## amorphous InGaZnO_x (In/Ga/Zn molar ratio 3/2/1), O atom (bonded to 1 In, 1 Ga and 1 Zn at 1.92 to 2.17 Å), defect-free, quenched sample 8
LAK on r²SCAN geometries results
remark: such values missed their lab check; a learned potential made the glass
quadrupole coupling C_Q of ¹⁷O: 3.78 MHz

## amorphous InGaZnO_x (In/Ga/Zn molar ratio 1/3/6), O atom (bonded to 5 Zn; to 4 Zn without the defect; 3.12 Å from the defect) at an O vacancy (charge 0; the missing O was bonded to 1 Ga and 2 Zn; nearest metals Zn at 1.3 Å, Ga at 1.6 Å, Ga at 2.8 Å, Zn at 2.9 Å and Zn at 3.4 Å)
r2SCAN results
remark: such values missed their lab check; a learned potential made the glass
quadrupole coupling C_Q of ¹⁷O: 1.19 MHz
field-gradient asymmetry η: 0.81